{"compound": "ordered In0.75Ga0.25Te0.5Se0.5", "space_group": "No. 5", "method": "LAK", "volume [Å³/atom]": 34.5}
{"compound": "PbCrTe3", "system": "atomically thin sheet", "method": "rSCAN", "magnetic moment [μB/atom]": 0.58}